Simulation summary

r²SCAN run on Ca2Sn3O8 (P63mc), at 600 K finished: lattice thermal conductivity along the a axis within a single 100 nm grain = 3.1 W/m·K, intragrain lattice thermal conductivity along b for a grain size of 100 nm = 3.1 W/m·K, lattice thermal conductivity along the c axis within a single 100 nm grain = 1.5 W/m·K
r2SCAN+rVV10 run on PtSe2O5 (C2/c, #15), at a temperature of 300 K finished: lattice thermal conductivity along the a axis within a single 100 nm grain = 1.6 W/m·K, intragrain lattice thermal conductivity along b for a grain size of 100 nm = 2.5 W/m·K, lattice thermal conductivity along the c axis within a single 100 nm grain = 4.2 W/m·K
r²SCAN run on Rb2LiCoH6 (P-3m1), at 300 K finished: lattice thermal conductivity along the a axis within a single 100 nm grain = 2.0 W/m·K, intragrain lattice thermal conductivity along b for a grain size of 100 nm = 2.0 W/m·K, lattice thermal conductivity along the c axis within a single 100 nm grain = 5.4 W/m·K
r²SCAN run on Cu2CdGeS4 (I-42m), at 300 K finished: lattice thermal conductivity along the a axis within a single 100 nm grain = 2.6 W/m·K, intragrain lattice thermal conductivity along b for a grain size of 100 nm = 2.6 W/m·K, lattice thermal conductivity along the c axis within a single 100 nm grain = 1.9 W/m·K
r2SCAN+rVV10 run on CaSrP2 (P-62m, #189), at a temperature of 600 K finished: lattice thermal conductivity along the a axis within a single 100 nm grain = 2.0 W/m·K, intragrain lattice thermal conductivity along b for a grain size of 100 nm = 2.0 W/m·K, lattice thermal conductivity along the c axis within a single 100 nm grain = 2.1 W/m·K
r²SCAN run on ZnCaSi2N4 (I-4, #82), at a temperature of 300 K finished: lattice thermal conductivity along the a axis within a single 100 nm grain = 5.6 W/m·K, intragrain lattice thermal conductivity along b for a grain size of 100 nm = 5.6 W/m·K, lattice thermal conductivity along the c axis within a single 100 nm grain = 4.3 W/m·K
r2SCAN+U run on Cr3Zn2O8 (P63mc, #186), at a temperature of 600 K finished: lattice thermal conductivity along the a axis within a single 100 nm grain = 3.8 W/m·K, intragrain lattice thermal conductivity along b for a grain size of 100 nm = 3.8 W/m·K, lattice thermal conductivity along the c axis within a single 100 nm grain = 2.0 W/m·K
r²SCAN run on Hf2Gd2O5S2 (I4/mmm, #139), at a temperature of 300 K finished: lattice thermal conductivity along the a axis within a single 100 nm grain = 5.5 W/m·K, intragrain lattice thermal conductivity along b for a grain size of 100 nm = 5.5 W/m·K, lattice thermal conductivity along the c axis within a single 100 nm grain = 1.9 W/m·K
r²SCAN run on NbBa2N3 (C2/c, #15), at a temperature of 600 K finished: lattice thermal conductivity along the a axis within a single 100 nm grain = 1.3 W/m·K, intragrain lattice thermal conductivity along b for a grain size of 100 nm = 0.85 W/m·K, lattice thermal conductivity along the c axis within a single 100 nm grain = 1.0 W/m·K
r2SCAN+U run on Fe2MgO4 (Cmcm, #63), at a temperature of 300 K finished: lattice thermal conductivity along the a axis within a single 100 nm grain = 5.4 W/m·K, intragrain lattice thermal conductivity along b for a grain size of 100 nm = 3.3 W/m·K, lattice thermal conductivity along the c axis within a single 100 nm grain = 3.2 W/m·K
r²SCAN run on ZrO2 (Pnma, #62), at a temperature of 300 K finished: lattice thermal conductivity along the a axis within a single 100 nm grain = 6.7 W/m·K, intragrain lattice thermal conductivity along b for a grain size of 100 nm = 11 W/m·K, lattice thermal conductivity along the c axis within a single 100 nm grain = 9.3 W/m·K
r²SCAN run on InCuS2 (Pna21, #33), at a temperature of 300 K finished: lattice thermal conductivity along the a axis within a single 100 nm grain = 3.3 W/m·K, intragrain lattice thermal conductivity along b for a grain size of 100 nm = 3.1 W/m·K, lattice thermal conductivity along the c axis within a single 100 nm grain = 3.8 W/m·K
r2SCAN+rVV10 run on Ag2Al2Te3S (C2), at 300 K finished: lattice thermal conductivity along the a axis within a single 100 nm grain = 0.70 W/m·K, intragrain lattice thermal conductivity along b for a grain size of 100 nm = 0.71 W/m·K, lattice thermal conductivity along the c axis within a single 100 nm grain = 0.66 W/m·K
r²SCAN run on BiYBa2O6 (C2/m, #12), at a temperature of 300 K finished: lattice thermal conductivity along the a axis within a single 100 nm grain = 1.4 W/m·K, intragrain lattice thermal conductivity along b for a grain size of 100 nm = 1.6 W/m·K, lattice thermal conductivity along the c axis within a single 100 nm grain = 1.6 W/m·K
r2SCAN+U run on Mg30MnFeO32 (Pmmm), at 300 K finished: lattice thermal conductivity along the a axis within a single 100 nm grain = 13 W/m·K, intragrain lattice thermal conductivity along b for a grain size of 100 nm = 12 W/m·K, lattice thermal conductivity along the c axis within a single 100 nm grain = 12 W/m·K
r2SCAN+rVV10 run on Ga2CaBa2As4 (C2/m, #12), at a temperature of 600 K finished: lattice thermal conductivity along the a axis within a single 100 nm grain = 0.67 W/m·K, intragrain lattice thermal conductivity along b for a grain size of 100 nm = 1.3 W/m·K, lattice thermal conductivity along the c axis within a single 100 nm grain = 0.60 W/m·K